Simulation summary

| Formula | Case | Functional | Remark | Molecular adsorption energy (negative if bound) [eV] |
|---|---|---|---|---|
| amorphous SiO2 with 4.1×10¹⁴ OH/cm² | tetrakis(ethylmethylamido)hafnium adsorbed on a full inhibitor layer of (dimethylamino)trimethylsilane (bound by SiMe3(NMe2) + H* → SiC3H9* + C2H7N; 2.8 per nm²), 1.45 nm² cell | rev-vdW-DF2//r²SCAN+rVV10 | not checked against measurements; one patch of a glass that a learned potential made; the slab has a lower form | -0.62 |